{"formula": "GaAs", "case": "As on the Ga site neighboring a Be substitutional on Ga, charge 0, spin 1/2, about Cs symmetry, nucleus: As with 4 As at 2.52 to 2.58 Å, part of the defect, 2.58 Å from the atom with the most spin", "xc": "PBEsol on HSE06 geometries", "remark": "the isotropic part lacks core polarization; in a test radical the isotropic part was over 25% off the all-electron value", "Fermi contact hyperfine constant of ⁷⁵As [MHz]": 2312, "axial component T of the As-75 hyperfine tensor (A∥ = a_iso + 2T) [MHz]": 1.35}